Simulation summary

Formula & Symmetry & Case & Method & Remark & Result \\
\hline
BaSSe & Cc & - & PBE+D3 & doubtful & directional harmonic mean hole mass ⟨1/mh*⟩⁻¹ 1.373 m₀ \\
InO9P3 & Cc & - & DFT (PBE) & doubtful & directional harmonic mean hole mass ⟨1/mh*⟩⁻¹ 3.449 m₀ \\
GeS2Sn & Pmc2_1 & - & DFT-LDA & - & directional harmonic mean hole mass ⟨1/mh*⟩⁻¹ 0.318 m₀ \\
Al2BGa3N6 & P3m1 & - & DFT (PBEsol) & - & directional harmonic mean hole mass ⟨1/mh*⟩⁻¹ 1.064 m₀; Voigt–Reuss–Hill shear modulus 127.9 GPa; Hill-averaged Young's modulus 319.7 GPa; second-order elastic constant C11 417.7 GPa; second-order elastic constant C12 129.1 GPa; second-order elastic constant C13 93.55 GPa \\
InS & P63/mmc & sheet, 3 layers & DFT-LDA & - & directional harmonic mean hole mass ⟨1/mh*⟩⁻¹ 3.890 m₀ \\
Cd2Cl6Mg & P-31m & 2D slab, layer number N = 1 & PBE+D3(BJ) & doubtful & directional harmonic mean hole mass ⟨1/mh*⟩⁻¹ 1.508 m₀ \\
Sb2Se3 & Pnma & 2D slab, layer number N = 1 & DFT-LDA & - & directional harmonic mean hole mass ⟨1/mh*⟩⁻¹ 0.641 m₀ \\
PtSSe5Sn2 & Cm & 2D slab, 2 layers thick & DFT (PBE) & doubtful & directional harmonic mean hole mass ⟨1/mh*⟩⁻¹ 1.562 m₀ \\